With DFT-HSE06, we obtain for O interstitial near the amorphous La$_2$O$_3$/amorphous SiO$_2$ interface (4.8 Å into the amorphous SiO2 from interface 2, bonded to 1 O + 1 Si at charge 0, bonded to 2 Si at charge -2) (remark: one site in one model; includes a wider rearrangement of the stack; the defect moves or rebonds away from this site; not converged with the cell's size; its depth differs with its charge; this method missed its lab check) a transition level above valence band of amorphous La2O3 (0/-2) of 0.65 eV, a transition level below conduction band of amorphous La2O3 (0/-2) of 4.07 eV, a transition level above valence band of amorphous SiO2 (0/-2) of 2.86 eV and a transition level below conduction band of amorphous SiO2 (0/-2) of 4.61 eV. With TASK, we obtain for V_O near the a-La$_2$O$_3$/a-HfO$_2$ interface (4.3 Å into the amorphous HfO2 from interface 1, at a site bonded to 3 Hf) (remark: one site in one model; the same calculation in HSE06 missed its lab check) a transition level above valence band of amorphous La2O3 (+1/0) of 2.70 eV.